First-principles data

Within transition-state theory on r2SCAN+rVV10, Si2Cl6 adsorbed on a full inhibitor layer of aniline (bound by aniline → C6H6N* + ½ H2; 4.5 per nm²), less one molecule per cell, on pristine (100) surface of TiN (1.78 nm² cell) (remark: not checked against measurements; it binds more strongly between the inhibitors; rates may be too high at low temperature; with estimated vibrations) is found to have a log10 of the molecular desorption rate constant in s⁻¹ at 250 °C of 13.0.

Tris(tert-butoxy)(hydroxy)silane adsorbed on a full inhibitor layer of (dimethylamino)trimethylsilane (bound by SiMe3(NMe2) + H* → SiC3H9* + C2H7N; 2.8 per nm²) on amorphous SiO2 with 4.1 OH per nm² (1.45 nm² cell) was studied in transition-state theory on HSE06-D3(BJ)//r2SCAN+rVV10 (remark: not checked against measurements; one patch of a glass that a learned potential made; the slab has a lower form; with estimated vibrations), where its log10 of the molecular desorption rate constant in s⁻¹ at 150 °C equals 11.4 and its log10 of the molecular desorption rate constant in s⁻¹ at 250 °C equals 13.0.